Calculated properties

MoAg3 (space group Pmmm) by DFT-r2SCAN (remark: without LO-TO splitting) => top zone-centre optical mode 201 cm^-1
ordered In0.5Al0.25Ga0.25P0.5Sb0.5 (space group Cm), (010) in-plane biaxial strain of -2.4%, no out-of-plane cell relaxation by DFT-r2SCAN (remark: without LO-TO splitting) => top zone-centre optical mode 391 cm^-1
Li3LaBi2 (space group P-3m1) by SevenNet-l3i5 (machine-learned potential) (remark: without LO-TO splitting) => top zone-centre optical mode 346 cm^-1
PdIn (space group Pm-3m), +2.25% uniaxial deformation along [111] by DFT-PBEsol (remark: without LO-TO splitting) => top zone-centre optical mode 150 cm^-1